First-principles data

Crystal & Space group & System & Functional & Remark & Result \\
\hline
hexagonal FeBaO$_3$ & - & cobalt substitutional on iron (site 2 of 2), site fraction 1/6 & optPBE-vdW & - & substitution energy 1.1 eV \\
NaO & Immm & (010) surface, 14.5 Å film & PBEsol & - & surface energy 0.5 J/m² \\
B2CS & I-42d & (110) surface, 10.2 Å film & LDA & doubtful: it includes the strain energy of another functional's geometry & surface energy 2.0 J/m² \\
Cs$_3$TeO$_4$F & P$\bar{4}$3m, #215 & neutral tellurium vacancy, cell size N$_{atoms}$ = 36 & r²SCAN & - & theoretical widest gap near the Fermi level 2.473 eV; theoretical gap between filled and empty levels 2.473 eV \\
Ni$_3$Pt$_4$WMo & Cm, #8 & - & rVV10 & doubtful: it includes the strain energy of another functional's geometry & formation energy -0.2 eV per atom \\
Pd$_6$Ca$_2$Si & R$\bar{3}$m, #166 & - & r²SCAN & - & volume 17 Å³ per atom \\
Nb$_4$Ta$_2$Si$_5$ & C2/c, #15 & tungsten substitutional on tantalum, site fraction 1/8 & SG4 & - & density of states within about 0.4 eV of the Fermi level 0.525 states/eV per atom \\
Pb4Se3Te & P4/mmm & Bi substituting for Te, 1 in 4 & PBEsol & - & substitution energy 1.5 eV \\